Simulation summary

formula & case & theory & remark & log10 of the uptake rate on Cu(111) over that on HfO2 (150 °C) \\
\hline
bare copper(111) versus amorphous HfO2, OH coverage 6.7 nm⁻² & initial uptake of (cyclopentadienyl)tris(dimethylamido)hafnium after the inhibitor pyrrole (100 Pa; a layer with a one-molecule gap in each cell wherever it stays), precursor pressure at the surface 10 Pa & transition-state theory on rev-vdW-DF2//r²SCAN+rVV10 (no better than guessing on published processes) & this method missed its lab check on sticking probabilities; first steps on ideal surfaces, not a film's selectivity; one patch of a glass that a learned potential made; this approach missed its lab check on selectivity; uptake on Cu(111) is rough; uptake on HfO2 is rough & -1.6 \\